Computed values

Within r2SCAN+U, Sr$_3$CaMnO$_6$ (R$\bar{3}$c) (at T = 600 K) is found to have a lattice thermal conductivity (a) of 2.9 W/(m K), a lattice thermal conductivity (b) of 2.9 W/(m K) and a lattice thermal conductivity (c) of 4.4 W/(m K).

Th$_3$Sb$_4$ (I$\bar{4}$3d) (at T = 600 K) was studied in r2SCAN+rVV10, where its lattice thermal conductivity equals 1.6 W/(m K), its isotopically pure lattice thermal conductivity equals 1.6 W/(m K), its lattice thermal conductivity in 100 nm grains equals 1.3 W/(m K), its lattice thermal diffusivity equals 1.2 mm²/s, its isochoric heat capacity equals 1.38 MJ/(m³ K) and its heat capacity weighted anharmonic linewidth percent of frequency equals 1.4.

MgZnCoF$_6$ (P$\bar{3}$1c) (at T = 300 K) was studied in r2SCAN+U, where its lattice thermal conductivity (a) equals 6.8 W/(m K), its lattice thermal conductivity (b) equals 6.8 W/(m K) and its lattice thermal conductivity (c) equals 6.5 W/(m K).

LiHo$_3$Ge$_2$O$_8$F$_2$ (C2/c) (at T = 300 K) was studied in DFT-r2SCAN, where its lattice thermal conductivity (a) equals 2.6 W/(m K), its lattice thermal conductivity (b) equals 2.6 W/(m K) and its lattice thermal conductivity (c) equals 2.8 W/(m K).